{"formula": "melt-quenched amorphous InGaZnO4 (quench rate 270 K/ps)", "case": "Ga atom (with a share of the trapped electrons; neighbours O at 1.91, 1.92 and 1.95 Å; nearest metal Ga at 2.54 Å; 4.11 Å from the defect) at an O vacancy holding one H (charge -1; as H on metal; the missing O was bonded to 1 In, 1 Ga and 2 Zn; nearest metals Ga at 1.9 Å, In at 2.2 Å, Zn at 2.2 Å, Zn at 2.7 Å and Zn at 3.6 Å)", "xc": "HSE06 on r²SCAN geometries", "remark": "such values missed their lab check; a learned potential made the glass; it may ionize in a larger cell; metals trap two of the electrons, and in HSE06 such forms are almost never as stable as charge +1", "⁷¹Ga quadrupolar coupling constant C_Q [MHz]": -25.0, "quadrupolar asymmetry parameter ηQ": 0.24}